First-principles data

Calculations on alpha-cristobalite silicon(IV) oxide (101) (film thickness 12.3 Å) with HISS yield a valence band maximum below the vacuum level of 10.3 eV. In the lab, SiO2 (amorphous) shows an ionisation energy of 9.4 eV. With DFT (PBEsol), we obtain for ordered In₀.₄Ga₀.₆P (100) [I4̄m2, no. 119] (film thickness 4.0 Å) a valence band maximum below the vacuum level of 5.3 eV. Calculations on the (11-20) surface of La2Pt2SbP [P3m1] (8.8 Å film) with SOGGA yield a valence band maximum below the vacuum level of 3.8 eV. Calculations on SnNb₄Se₈ (001) [F4̄3m, no. 216] (film thickness 10.5 Å) with hybrid DFT (HSE06) yield a valence band maximum below the vacuum level of 5.1 eV. With mTASK, we obtain for the (110) face of BeH₂ (beryllium dihydride) [I4̄2d, no. 122] (film thickness 5.6 Å) a valence band maximum below the vacuum level of 8.6 eV. With rev-vdW-DF2, we obtain for a sheet of BiSb₃Se₄Te₂ [Cm, no. 8] (N = 3 layers) a valence band maximum below the vacuum level of 5.4 eV. Calculations on the (11-20) surface of Ca2BiSb [R3m] (9.8 Å film) with r2SCAN+SOC yield a valence band maximum below the vacuum level of 3.8 eV. Calculations on a sheet of AlGaSe₃ [C2/m, no. 12] (1-layer) with HSE06+D3(BJ) yield a valence band maximum below the vacuum level of 6.9 eV. With DFT (PBEsol), we obtain for a (11-20) film of SrAlSiH (about 8 Å thick, with F for the outermost H) a valence band maximum below the vacuum level of 4.1 eV. With BEEF-vdW, we obtain for a sheet of MoTiS₄ [Cm, no. 8] (1-layer) a valence band maximum below the vacuum level of 6.5 eV. With HISS, we obtain for Ga₆P₅As (101̄0) [P31m, no. 157] (film thickness 5.8 Å) a valence band maximum below the vacuum level of 6.3 eV. With DFT (PBEsol), we obtain for GaCdSbSe (112̄0) [R3m, no. 160] (film thickness 19.4 Å) a valence band maximum below the vacuum level of 4.9 eV.